First-principles data

Compound  Space group  System  Theory  Remark  Result
gaseous GeCl3(OCH2CF3)  -  name: trichloro(2,2,2-trifluoroethoxy)germane  ωB97M-V//ωB97X-D3(BJ)  not checked against measurements  vertical ionization potential 11.54 eV; adiabatic ionization potential 10.68 eV; vertical electron affinity EA_v 0.31 eV; adiabatic EA 1.99 eV; vertical detachment energy of the anion 3.74 eV
aqueous cleavage of the Ge-O bond of GeH(GeH3)2-OH (a cluster model of germanium) by F⁻  -  3 additional explicit H₂O, etchant at 1 mol L⁻¹, associative reaction path  r²SCAN-D4/SMD//B3LYP-D4  this method missed its lab check; rough, as its top isn't a saddle  activation free energy at 25 °C (largest rise from the reactants or any earlier minimum) 82.6 kJ/mol; log10 k (Eyring, per bond, k in s⁻¹, 25 °C, 1 M etchant) -1.7
H-covered Si(100)-(2×1) at 1 ML (one H per dimer atom)  -  reaction Si-H* + HfI4 → Si-HfI3* + HI (ligand exchange on a hydrogen-ended surface), cell cross-section 1.18 nm² parallel to the surface  transition-state theory on rev-vdW-DF2//r²SCAN+rVV10  not checked against measurements  log10 k_ads→TS (k in s⁻¹) at 300 °C -0.6; log10 k_ads→TS (k in s⁻¹) at 400 °C 1.5
gaseous Zr(NMe2)3(NEtMe)  -  -  PBE0-D3(BJ)  -  magnitude of the dipole moment 0.37 D; E_HOMO -5.70 eV; calculated HOMO-LUMO energy gap 5.41 eV; zero-point vibrational energy 926.7 kJ/mol; standard molar entropy at 298 K 651 J/(mol K); harmonic ν̃ of the most intense IR band 2959 cm-1
3C-carborundum  F-43m  v_Si–O_C, 3C polytype, charge -1, spin 1/2, about Cs symmetry, nucleus: C with 4 Si at 1.88 to 1.91 Å, 2.94 Å from the atom with the most spin, mean of 2 alike  HSE06 hybrid DFT  -  ¹³C hyperfine tensor eigenvalue with the smallest absolute value 13.2 MHz; ¹³C hyperfine principal value A2 (intermediate in magnitude) 13.4 MHz; principal ¹³C hyperfine coupling constant of largest magnitude 24.8 MHz; part of the ¹³C hyperfine constant a_iso due to core-electron spin polarization -3.74 MHz
SiO2 (amorphous, densified)  -  one Ne atom, at the top of the barrier for crossing a ring of 7 Si and 7 O at one periodic cell's bottleneck, centred 2.06 Å from the nearest atom of the undisturbed structure, closest gas–glass contact Ne–O 2.30 Å  r²SCAN+rVV10  the glass is a bond-switching model  highest harmonic vibrational wavenumber of the guest in the rigid glass 350 cm-1; rigid-host harmonic frequency ω of guest mode 2 (in descending order of frequency) 240 cm-1
gas-phase ion-pair formation e⁻ + GaH(NEtMe) → Ga(NEtMe)⁺ + H⁻ + e⁻  -  -  PBE0-D3(BJ)//ωB97X-D3(BJ)  not checked against measurements  0 K thermochemical threshold energy 7.91 eV
surface reaction CH3C(O)2CHC(CH3)O(ads) + O(ads) → CH3C(O)2CHC(CH2)O(ads) + OH(ads) on Rh(211)  -  -  optB88-vdW//rev-vdW-DF2  not checked against measurements  reaction energy for separately adsorbed reactants and products -0.55 eV
the gas-phase dissociative electron attachment e⁻ + C3H8 → nPr + H⁻  -  parent molecule: propane  CCSD(T)//ωB97X-D3(BJ)  not checked against measurements  0 K thermochemical threshold energy 3.57 eV
SF6/monoclinic HfO2(-111) adsorption system, bare surface  -  not dissociated, surface concentration 0.76E14 cm-2  r²SCAN+rVV10  -  surface distortion energy 0.02 eV; energy cost of distorting the adsorbate from its free geometry to its adsorbed geometry 0.03 eV; interaction term of the adsorption energy, with adsorbate and surface in their deformed geometries -0.50 eV; change in nonlocal dispersion energy on adsorption -0.29 eV
amorphous In-Zn-O with In:Zn = 1:1  -  O atom (bonded to 3 In and 1 Zn; 3.03 Å from the defect) at an O vacancy holding one H (charge +1; as H on metal; the missing O was bonded to 1 In and 3 Zn; nearest metals Zn at 1.9 Å, Zn at 2.0 Å, Zn at 2.1 Å, Zn at 2.7 Å and In at 3.0 Å)  r2SCAN meta-GGA  such values missed their lab check; a learned potential made the glass; includes a lasting rearrangement of the glass  electric quadrupole coupling constant C_Q of the O-17 nucleus 2.91 MHz; ηQ 0.70
gaseous Ir(MeCp)(CO)⁺  -  cation of: carbonyl(methylcyclopentadienyl)iridium  ωB97M-V//ωB97X-D3(BJ)  -  multiplicity of the electronic ground state 2